{"compound": "amorphous InGaZnO4 (cooled at 270 K/ps)", "system": "O atom (bonded to 1 In, 1 Ga and 2 Zn; 3.48 Å from the defect) at interstitial H (charge +1; as a hydroxyl; nearest metals Zn at 2.3 Å, In at 2.5 Å, Zn at 2.8 Å, In at 2.9 Å and Zn at 3.1 Å)", "method": "LAK on r2SCAN geometries", "remark": "such values missed their lab check; a learned potential made the glass", "oxygen-17 quadrupolar coupling C_Q [MHz]": -1.95}